Relaxed structures from a DFT study of C2H2 adsorbed on Co/Si-terminated CoSi2(110)

They can include metastable forms and reference structures, such as a clean host or a free molecule. Learned potentials proposed many of the starting structures, and made any amorphous part.

A slab (C2Co30H2Si60), relaxed in rev-vdW-DF2 with the first 54 atoms held:
94
Lattice="11.3475 0 0 -3.7825 10.6985 0 0 0 22.5" pbc="T T F"
Co 0 0 6
Si 6.935 0.446 6
Si 9.456 1.337 6
Co 5.043 1.783 6
Si 0.63 2.229 6
Si 3.152 3.12 6
Co -1.261 3.566 6
Si 5.674 4.012 6
Si 8.195 4.904 6
Co 3.783 5.349 6
Si -0.63 5.795 6
Si 1.891 6.687 6
Co -2.522 7.132 6
Si 4.413 7.578 6
Si 6.935 8.47 6
Co 2.522 8.915 6
Si -1.891 9.361 6
Si 0.63 10.253 6
Si 1.261 0.446 7.891
Co 8.195 0.892 7.891
Si 3.783 1.337 7.891
Si 6.304 2.229 7.891
Co 1.891 2.675 7.891
Si 8.826 3.12 7.891
Si 0 4.012 7.891
Co 6.935 4.458 7.891
Si 2.522 4.904 7.891
Si 5.043 5.795 7.891
Co 0.63 6.241 7.891
Si 7.565 6.687 7.891
Si -1.261 7.578 7.891
Co 5.674 8.024 7.891
Si 1.261 8.47 7.891
Si 3.782 9.361 7.891
Co -0.63 9.807 7.891
Si 6.304 10.253 7.891
Co 0 0 9.783
Si 6.935 0.446 9.783
Si 9.456 1.337 9.783
Co 5.043 1.783 9.783
Si 0.63 2.229 9.783
Si 3.152 3.12 9.783
Co -1.261 3.566 9.783
Si 5.674 4.012 9.783
Si 8.195 4.904 9.783
Co 3.783 5.349 9.783
Si -0.63 5.795 9.783
Si 1.891 6.687 9.783
Co -2.522 7.132 9.783
Si 4.413 7.578 9.783
Si 6.935 8.47 9.783
Co 2.522 8.915 9.783
Si -1.891 9.361 9.783
Si 0.63 10.253 9.783
Co 8.203 0.891 11.624
Co 6.944 4.465 11.631
Co 0.598 6.23 11.642
Co 5.688 8.023 11.626
Si 1.235 0.438 11.698
Si 3.839 1.353 11.73
Si 6.309 2.232 11.697
Co 1.916 2.659 11.705
Si 8.83 3.12 11.698
Si -0.009 3.993 11.694
Si 2.503 4.923 11.655
Si 5.043 5.793 11.673
Si 7.576 6.686 11.694
Si -1.283 7.585 11.695
Si 1.259 8.44 11.655
Si 3.784 9.359 11.675
Co -0.622 9.83 11.708
Si 6.305 10.252 11.689
Si 6.949 0.411 13.537
Si 0.563 2.193 13.482
Si 5.666 4.046 13.535
Si 8.159 4.887 13.542
Co 3.763 5.345 13.506
Si -0.65 5.788 13.511
Si 1.896 6.684 13.532
Si 4.381 7.564 13.485
Si 6.887 8.443 13.544
Co 2.507 8.901 13.505
Si -1.967 9.346 13.48
Si 9.396 1.319 13.551
Co 5.153 1.82 13.628
Si 3.123 3.136 13.607
Co 10.069 3.556 13.573
Co 8.804 7.124 13.58
Si 0.623 10.215 13.608
Co 7.513 10.679 13.58
C 4.128 0.709 15.039
C 3.655 2.035 15.039
H 4.604 0.367 15.97
H 3.806 2.6 15.97

A slab (C2Co30H2Si60), relaxed in rev-vdW-DF2 with the first 54 atoms held:
94
Lattice="11.3475 0 0 -3.7825 10.6985 0 0 0 22.5" pbc="T T F"
Co 0 0 6
Si 6.935 0.446 6
Si 9.456 1.337 6
Co 5.043 1.783 6
Si 0.63 2.229 6
Si 3.152 3.12 6
Co -1.261 3.566 6
Si 5.674 4.012 6
Si 8.195 4.904 6
Co 3.783 5.349 6
Si -0.63 5.795 6
Si 1.891 6.687 6
Co -2.522 7.132 6
Si 4.413 7.578 6
Si 6.935 8.47 6
Co 2.522 8.915 6
Si -1.891 9.361 6
Si 0.63 10.253 6
Si 1.261 0.446 7.891
Co 8.195 0.892 7.891
Si 3.783 1.337 7.891
Si 6.304 2.229 7.891
Co 1.891 2.675 7.891
Si 8.826 3.12 7.891
Si 0 4.012 7.891
Co 6.935 4.458 7.891
Si 2.522 4.904 7.891
Si 5.043 5.795 7.891
Co 0.63 6.241 7.891
Si 7.565 6.687 7.891
Si -1.261 7.578 7.891
Co 5.674 8.024 7.891
Si 1.261 8.47 7.891
Si 3.782 9.361 7.891
Co -0.63 9.807 7.891
Si 6.304 10.253 7.891
Co 0 0 9.783
Si 6.935 0.446 9.783
Si 9.456 1.337 9.783
Co 5.043 1.783 9.783
Si 0.63 2.229 9.783
Si 3.152 3.12 9.783
Co -1.261 3.566 9.783
Si 5.674 4.012 9.783
Si 8.195 4.904 9.783
Co 3.783 5.349 9.783
Si -0.63 5.795 9.783
Si 1.891 6.687 9.783
Co -2.522 7.132 9.783
Si 4.413 7.578 9.783
Si 6.935 8.47 9.783
Co 2.522 8.915 9.783
Si -1.891 9.361 9.783
Si 0.63 10.253 9.783
Si 1.3 0.42 11.63
Co 6.9 4.451 11.601
Co 0.655 6.26 11.601
Co 5.669 7.998 11.63
Co -0.605 9.785 11.638
Si 6.292 10.207 11.628
Co 8.221 0.92 11.74
Si 3.78 1.335 11.688
Si 6.279 2.23 11.702
Co 1.851 2.682 11.742
Si 8.828 3.157 11.707
Si -0.031 4.043 11.71
Si 2.532 4.921 11.702
Si 5.017 5.781 11.711
Si 7.578 6.676 11.688
Si -1.266 7.557 11.688
Si 1.301 8.473 11.714
Si 3.783 9.359 11.694
Co 7.576 10.654 13.419
Si 6.886 0.421 13.505
Si 3.196 3.151 13.508
Si 8.031 4.9 13.539
Si -0.507 5.899 13.545
Si 4.456 7.603 13.537
Si 6.973 8.43 13.529
Si -1.914 9.303 13.51
Si 0.619 10.239 13.53
Si 9.499 1.314 13.62
Co 5.02 1.774 13.573
Si 0.605 2.18 13.616
Co 10.002 3.798 13.61
Si 5.694 4.026 13.566
Co 3.784 5.368 13.586
Si 1.861 6.666 13.564
Co 8.85 7.055 13.581
Co 2.544 8.903 13.591
C 9.722 2.454 15.11
C -0.281 2.931 15.107
H 9.017 2.651 15.922
H 0.146 3.529 15.917
